VW₂Si₃Ge₃ (space group Cm, #8)
functional: r²SCAN
formation energy: -0.12 eV atom⁻¹

MoPt₂ (space group Immm, #71)
functional: GGA-PBEsol
formation energy: -0.40 eV atom⁻¹

Sb4SeS2Te3 (space group P1)
functional: PBE+D3(BJ)
formation energy: -0.18 eV atom⁻¹

CdZnO2 (space group Cmmm)
functional: PBE+D3
formation energy: -1.22 eV atom⁻¹

HfPdSi (space group Pnma, #62)
functional: r²SCAN
formation energy: -0.99 eV atom⁻¹

SnC₃Si₁₂ (space group I4̄m2, #119)
functional: GGA-PBE
remark: doubtful: it includes the strain energy of another functional's geometry
formation energy: 0.36 eV atom⁻¹

MgCdZn₄O₆ (space group Cm, #8)
functional: r²SCAN
remark: doubtful: it includes the strain energy of another functional's geometry
formation energy: -1.77 eV atom⁻¹

cubic K₂CrF₆ (space group Fm3̄m, #225)
functional: LAK
formation energy: -3.03 eV atom⁻¹

W2CO (space group P3m1)
functional: GGA-PBE
remark: doubtful: it includes the strain energy of another functional's geometry
formation energy: -0.22 eV atom⁻¹

W₃MoTe₄Se₄ (space group Pm, #6)
functional: r²SCAN
remark: doubtful: it includes the strain energy of another functional's geometry
formation energy: -0.34 eV atom⁻¹

PrSbTe (space group P4/nmm)
functional: GGA-PBEsol
formation energy: -1.17 eV atom⁻¹

Cs₂Ag₄Cl₄IBr (space group Pm, #6)
functional: GGA-PBEsol
formation energy: -0.97 eV atom⁻¹